Computed values

crystal, method, remark, thermodynamic threshold (T = 0 K) [eV]
gas-phase dissociative ionization e⁻ + W(OMe) → W + OCH3⁺ (rearranged) + 2 e⁻, ωB97M-V//ωB97X-D3(BJ), "not checked against measurements; includes a large, rough spin-orbit shift; a ground state's spin is unsure", 11.30
gas-phase dissociative ionization e⁻ + SiH2(iPr) → SiH(iPr) + H⁺ + 2 e⁻, ωB97M-V//ωB97X-D3(BJ), not checked against measurements, 16.18